Computed values

formula; space group; system; method; remark; result
TiCo₂Ga₅; I4/mmm; -; r²SCAN + SOC; -; "MAE/V -0.078 MJ/m³; magnetocrystalline anisotropy (MCA) -0.018 meV per magnetic atom"
Na₂Se₂; P6₃/mmc; -; HSE06 + SOC; -; "undoped a-axis Seebeck coefficient at 600 K -620 uV/K; undoped thermopower at 600 K with ∇T along c -629 uV/K; undoped thermopower at 900 K with ∇T along c -393 uV/K"
MgSnAsP; Cc; -; r²SCAN+rVV10; -; "RMS atomic displacement (As, a axis, 298 K) 0.102 Å; rms displacement of As along the b axis at 298 K 0.102 Å; u_rms,∥c(As, 298 K) 0.107 Å; RMS atomic displacement (P, a axis, 298 K) 0.101 Å; rms displacement of P along the b axis at 298 K 0.102 Å; u_rms,∥c(P, 298 K) 0.099 Å"
SmBiO₃; C2/m; -; HSE06; 4f levels left out; "calculated band gap with SOC 3.11 eV; calculated direct band gap with SOC 3.30 eV"
MnCu₂Au₂; C2/m; -; r2SCAN; -; "electric field gradient V_zz at Au -6.46 ×10²¹ V/m²; quadrupole asymmetry parameter for gold 0.04; magnitude of the Au quadrupole coupling constant 85.4 MHz; maximum gold nuclear quadrupole resonance (NQR) frequency 42.7 MHz"
aktashite (Cu₆Hg₃As₄S₁₂); -; Cu-on-As antisite defect, site 9b at 0.17 0.12 0.99; HSE06; further charges may be stable; "trap level E_t − E_v (-2/-1) 0.86 eV; trap depth E_c − E_t (-2/-1) 0.39 eV"
LaAu₂ZnGe; I4̄m2; gold-197 Mössbauer spectra; r2SCAN; -; "gold quadrupole splitting Δ 1.24 mm/s; electric field gradient V_zz at Au 11.6 ×10²¹ V/m²; quadrupole asymmetry parameter for gold 0.17"
Ba₈Ir₂Au; C2/m; -; r2SCAN; -; "magnitude of the Au quadrupole coupling constant 104 MHz; maximum gold nuclear quadrupole resonance (NQR) frequency 52.7 MHz"
CaLaB; Cmcm; -; r2SCAN; -; magnetic moment per atom 0.0 μB/atom
VIr2Pd; Ama2; -; r2SCAN; -; quadrupole asymmetry parameter for palladium 0.24
quadruple perovskite YMn₃Al₄O₁₂; -; at 300 K; r²SCAN+U; -; "lattice thermal conductivity of a polycrystal with 100 nm grains 6.6 W/(m·K); isochoric volumetric heat capacity 3.13 MJ/(m³ K); heat-capacity-weighted anharmonic phonon linewidth as a percentage of frequency 1.3; cubic anharmonicity of the forces at classical thermal amplitudes as a percentage of the harmonic term 11"
BaYCu₂O₅; P4/mmm; -; r2SCAN; -; "Néel temperature 214 K; T_ord (mean field) 413 K; energy width of the spin-wave spectrum 381 meV; highest magnon speed 55 km/s; minimum magnon velocity v_min 37 km/s"
MgCd3Te4; I-42m; interstitial Cd, in the growth that favours it most; r²SCAN+rVV10 with HSE06 band edges; further charges may be stable; "formation energy (charge +2, Fermi level at VBM) -1.01 eV; formation energy (charge +1, Fermi level at VBM) 0.56 eV; formation energy (charge 0, Fermi level at VBM) 2.02 eV"
TlCd(NO₂)₃; R3; -; r2SCAN; -; "Tl RMS displacement per axis at 0 K 0.049 Å; Cd RMS displacement per axis at 0 K 0.042 Å; N RMS displacement per axis at 0 K 0.066 Å; O RMS displacement per axis at 0 K 0.078 Å"
YAG (Y₃Al₅O₁₂); -; W dopant on an Y site; r²SCAN with HSE06 band edges; -; "zero-phonon line for electron capture in charge state +2 3.20 eV; Franck–Condon shift for electron capture at charge +2 1.20 eV; mean phonon energy ħω for electron capture at q = +2 69 meV; lower bound on the electron–phonon coupling strength (Huang–Rhys S) for electron capture at defect charge +2 17.5; classical electron capture barrier ΔE_b (initial charge +2) 0.83 eV; luminescence peak if a centre of charge +2 captures an electron radiatively 1.99 eV"
YMo₂Fe₂; I4/mmm; -; r2SCAN; The state that began with all its spins parallel has lost its moments, and lies 16 meV per spin above this order in r2SCAN, which is far less than parallel spins do in the model. So its spins don't follow the model, and none of these values can be relied on; θ_CW -300 K
Ca2Rh3PtSi4; P-4m2; -; r2SCAN; -; "electric field gradient V_zz at Pt 9.25 ×10²¹ V/m²; quadrupole asymmetry parameter for platinum 0.00"
2D heterostructure SiH/Bi₂Se₃; -; -; HSE06 with a spin-orbit shift; unreliable, as it has next to no gap; "calculated bandgap of the bottom layer 0.792 eV; calculated bandgap of the top layer 2.907 eV"
MnFe₃B₄; Pmm2; -; r²SCAN + SOC; -; "orbital moment of Mn for a-axis magnetisation 0.014 Bohr magnetons; local orbital moment on Mn for spin quantisation along the c axis 0.015 Bohr magnetons"
MnRhSbO6; C2/c; -; r²SCAN+U; -; "ρλ along the worst axis 62.4 ×10⁻¹⁶ Ω m²; spin polarisation of the current 100 %"
Ba4MgAg; P4/mmm; -; r2SCAN; -; "electric field gradient V_zz at Mg 0.07 ×10²¹ V/m²; magnitude of the Mg quadrupole coupling constant 0.325 MHz; maximum magnesium nuclear quadrupole resonance (NQR) frequency 0.097 MHz; electric field gradient V_zz at Ag 1.33 ×10²¹ V/m²"
NiRh₉Pt₂; P4/mmm; -; r²SCAN + SOC; -; "local orbital moment on Ni for spin quantisation along the c axis 0.050 Bohr magnetons; local orbital moment on Pt for spin quantisation along the c axis -0.002 Bohr magnetons; Ni orbital moment for magnetization along [110] 0.051 Bohr magnetons; Pt orbital moment for magnetization along [110] -0.009 Bohr magnetons"
MgSn2O3; Pnma; Sb on Sn's site, site 4c at 0.36 0.25 0.83; DD-RSH-CAM; further charges may be stable; "trap level E_t − E_v (-1/+1) 1.56 eV; trap depth E_c − E_t (-1/+1) 0.33 eV; trap level E_t − E_v (-3/-1) 1.67 eV; trap depth E_c − E_t (-3/-1) 0.21 eV"
ZnAlAsSe; R3m; neutral Al vacancy, Al-rich; r2SCAN; -; formation energy 4.5 eV